{"compound": "Rb6InP3S14", "space_group": "C2/c, No. 15", "method": "r2SCAN+rVV10 with HSE06 band edges", "n type limit below conduction band [eV]": 1.11}